Q: What does DFT (r2SCAN) give for (111) cleavage through a layer of interstitial F in cubic Al (space group No. 225) (3.63 F per nm² or 1 per 4 primitive cells of the plane, neutral cell, cut between atomic planes 2.30 Å apart)?
A: The traction (at a rigid opening of 2.2 Å) is 1.76 GPa.

Q: What does DFT (r2SCAN) give for (111) cleavage through a layer of interstitial N in cubic Cu (space group No. 225) (4.52 N per nm² or 1 per 4 primitive cells of the plane, neutral cell, cut between atomic planes 2.06 Å apart)?
A: The traction (at a rigid opening of 2.2 Å) is 3.04 GPa.